Calculations on the (N_Ge + Sn_Ge) complex in Ge (germanium) (overall spin moment 1 μB when the defect charge is 0, 0 μB when it is -1) with r2SCAN (remark: one vibration describes it poorly; from an extrapolated curve; such values missed their lab check) yield a Huang–Rhys factor S for relaxation in charge state 0 from the geometry of charge state -1 of 22. With DD-r2SCAN, we obtain for the (O_C + H_i) complex in 4H-silicon carbide (at the k site of the C sublattice, magnetization 1 μB (charge state 0) and 0 μB (charge state -1), metastable geometry in charge state 0) (remark: one vibration describes it poorly; from an extrapolated curve; such values missed their lab check) a Huang–Rhys factor S for relaxation in charge state -1 from the geometry of charge state 0 of 19. With HSE06, we obtain for S on O's site in HfZrO4 in Pc (on the O site with 2 Hf + 2 Zr neighbours at a mean 2.19 Å, net spin 0 μB at charge +4 and 1 μB at charge +3, in a metastable form at charge +3) (remark: it has rearranged away from the named sites; one charge is never the lowest (negative U); one vibration describes it poorly; such values missed their lab check) a Huang–Rhys factor S for relaxation in charge state +4 from the geometry of charge state +3 of 67, an effective vibrational quantum ħΩ at charge +4 along the generalized coordinate Q between charge states +4 and +3 of 40 meV, a Huang–Rhys factor S for relaxation in charge state +3 from the geometry of charge state +4 of 60 and an effective vibrational quantum ħΩ at charge +3 along the generalized coordinate Q between charge states +4 and +3 of 31 meV. Calculations on Sb on N's site in wurtzite AlN in P63mc (net spin 1 μB at charge +5 and 0 μB at charge +4, in a metastable form at charge +4) with HISS (remark: one charge is never the lowest (negative U); the spin is unsure; an unsure charge correction; one vibration describes it poorly; such values missed their lab check) yield a Huang–Rhys factor S for relaxation in charge state +5 from the geometry of charge state +4 of 51, an effective vibrational quantum ħΩ at charge +5 along the generalized coordinate Q between charge states +5 and +4 of 23 meV, a Huang–Rhys factor S for relaxation in charge state +4 from the geometry of charge state +5 of 69, an effective vibrational quantum ħΩ at charge +4 along the generalized coordinate Q between charge states +5 and +4 of 17 meV and a PL FWHM (0 K, electron capture, initial charge +5) of 0.41 eV. Calculations on Fe_i in baddeleyite-type hafnium oxide (overall spin moment 3 μB when the defect charge is +1, 2 μB when it is 0) with DD-r2SCAN (remark: one vibration describes it poorly; such values missed their lab check) yield a Huang–Rhys factor S for relaxation in charge state +1 from the geometry of charge state 0 of 62, an effective vibrational quantum ħΩ at charge +1 along the generalized coordinate Q between charge states +1 and 0 of 14 meV and an effective vibrational quantum ħΩ at charge 0 along the generalized coordinate Q between charge states +1 and 0 of 17 meV. With HSE06, we obtain for the (N_O + Sn_In) complex in InGaZnO4 (IGZO) in P2/m (cation-ordered cell, In site with 6 O neighbours (mean In–O 2.19 Å), O site with 1 Ga + 3 In neighbours (mean 2.15 Å), total moment 1 μB at q = +3 and 2 μB at q = +2, metastable configuration at q = +2) (remark: it has rearranged away from the named sites; one charge is never the lowest (negative U); the pair isn't bound at some charges; one vibration describes it poorly; from an extrapolated curve; such values missed their lab check) a Huang–Rhys factor S for relaxation in charge state +2 from the geometry of charge state +3 of 42. With DD-r2SCAN, we obtain for the (S_As + V_As) complex in GaAs (gallium arsenide) (overall spin moment 0 μB when the defect charge is +2, 1 μB when it is +1) (remark: one charge is never the lowest (negative U); the pair isn't bound at some charges; one vibration describes it poorly; such values missed their lab check) a Huang–Rhys factor S for relaxation in charge state +2 from the geometry of charge state +1 of 48, an effective vibrational quantum ħΩ at charge +2 along the generalized coordinate Q between charge states +2 and +1 of 12 meV, a Huang–Rhys factor S for relaxation in charge state +1 from the geometry of charge state +2 of 34 and an effective vibrational quantum ħΩ at charge +1 along the generalized coordinate Q between charge states +2 and +1 of 15 meV. With HSE06, we obtain for the (Ca_Ga + V_O) complex in beta-gallium oxide in C2/m (3 Ga around the O site (mean 1.91 Å) and 6 O around the Ga site (mean 2.00 Å), M = 0 μ_B for charge +1, 1 μ_B for charge 0) (remark: one charge is never the lowest (negative U); one vibration describes it poorly; such values missed their lab check) a Huang–Rhys factor S for relaxation in charge state +1 from the geometry of charge state 0 of 94, an effective vibrational quantum ħΩ at charge +1 along the generalized coordinate Q between charge states +1 and 0 of 19 meV and an effective vibrational quantum ħΩ at charge 0 along the generalized coordinate Q between charge states +1 and 0 of 24 meV. With DD-r2SCAN, we obtain for O_As in AlAs (aluminum arsenide) (overall spin moment 1 μB when the defect charge is 0, 0 μB when it is -1) (remark: one vibration describes it poorly; such values missed their lab check) a Huang–Rhys factor S for relaxation in charge state 0 from the geometry of charge state -1 of 59, an effective vibrational quantum ħΩ at charge 0 along the generalized coordinate Q between charge states 0 and -1 of 16 meV, a Huang–Rhys factor S for relaxation in charge state -1 from the geometry of charge state 0 of 30, an effective vibrational quantum ħΩ at charge -1 along the generalized coordinate Q between charge states 0 and -1 of 23 meV and an emission FWHM at 0 K for hole capture in charge state -1 of 0.25 eV. Calculations on As on Se's site in zinc-blende ZnSe in F-43m (net spin 0 μB at charge +1 and 1 μB at charge 0) with DD-r2SCAN (remark: one vibration describes it poorly; from an extrapolated curve; such values missed their lab check) yield a Huang–Rhys factor S for relaxation in charge state +1 from the geometry of charge state 0 of 22. With HISS, we obtain for the (As_Si + As_Si) complex in Si (silicon) (overall spin moment 1 μB when the defect charge is +1, 0 μB when it is 0) (remark: it has rearranged away from the named sites; the pair isn't bound at some charges; one vibration describes it poorly; such values missed their lab check) a Huang–Rhys factor S for relaxation in charge state +1 from the geometry of charge state 0 of 52, an effective vibrational quantum ħΩ at charge +1 along the generalized coordinate Q between charge states +1 and 0 of 15 meV, a Huang–Rhys factor S for relaxation in charge state 0 from the geometry of charge state +1 of 12, an effective vibrational quantum ħΩ at charge 0 along the generalized coordinate Q between charge states +1 and 0 of 12 meV, a PL FWHM (0 K, electron capture, initial charge +1) of 0.05 eV and an emission FWHM at 0 K for hole capture in charge state 0 of 0.17 eV. With DD-r2SCAN, we obtain for F on N's site next to Ge on Ga's site in wurtzite GaN in P63mc (net spin 0 μB at charge +3 and 1 μB at charge +2) (remark: one charge is never the lowest (negative U); the pair isn't bound at some charges; one vibration describes it poorly; from an extrapolated curve; such values missed their lab check) a Huang–Rhys factor S for relaxation in charge state +2 from the geometry of charge state +3 of 56.